| compound | symmetry | case | method | remark | result | measured |
|---|---|---|---|---|---|---|
| SSeV | P3m1 | freestanding sheet, 1 monolayer | DFT-LDA | doubtful | N(E) within ~0.2 eV of E<sub>F</sub> 0.884 states/eV per atom | - |
| α-cristobalite SiO2 | P41212 | (001) surface, 6.8 Å film | DFT (PBE) | - | ionization potential 7.88 eV | SiO2 (amorphous): ionisation energy 9.4 eV |
| CSeZr<sub>2</sub> | R-3m | (11-20) surface plane, 6.9 Å thin film | DFT (PBEsol) | - | surface energy γ 2.06 J m-2 | - |
| Y5Ir3 | P4/ncc | La substituting for Y (10-fold site), 1 in 20 | r2SCAN meta-GGA | - | lattice parameter along the a axis 10.91 Å; unit cell dimension c 6.409 Å; average nearest-neighbor distance at the 10-coordinate dopant site 3.172 Å; per-atom volume change ΔV/V<sub>0</sub> 0.694 % | - |
| TiCo6Si5Ge | P-6m2 | - | DFT-LDA | doubtful: it includes the strain energy of another functional's geometry | E<sub>f</sub> -0.64 eV per atom | - |
| Ni<sub>3</sub>Pd | Pmmm | - | DFT (PBEsol) | - | N(E) within ~0.2 eV of E<sub>F</sub> 1.634 states/eV per atom; spin polarization around the Fermi energy -78.68 %; highest spin moment of any atom 0.743 μ_B | - |
| A-type O<sub>3</sub>Y<sub>2</sub> | P-3m1 | (0001) surface plane, 17.7 Å thin film | revPBE | doubtful: it includes the strain energy of another functional's geometry | surface energy γ 0.53 J m-2 | O3Y2 (cubic, Ia-3): mean surface energy 1.66 J/m² (surface enthalpy) |
| Mg3SSe2 | P3m1 | (11-20) surface, 6.2 Å film | HSE06@PBE | - | electron affinity 3.01 eV | - |
| Pt<sub>3</sub>Ti | Cmmm | zirconium at the titanium position, doped with 25% zirconium and biaxially strained by -0.5% in the (110) plane | WC | - | N(E) within ~0.4 eV of E<sub>F</sub> 0.467 states/eV per atom | - |
| antifluorite Mg<sub>2</sub>Si | - | (1 1 0) surface plane, 9.0 Å thin film | DFT (PBE) | - | computed band-gap energy 0.55 eV | bulk Mg2Si (antifluorite, Fm-3m): band gap 0.77 eV (0 K) |
| Cl<sub>8</sub>Sc<sub>5</sub> | C2/m | freestanding sheet, 1 monolayer | PBE+D3(BJ) | - | computed band-gap energy 0.00 eV | - |
| rock-salt LuBi | Fm-3m | (001) surface, 12.3 Å film | WC | - | work function φ 3.97 eV | - |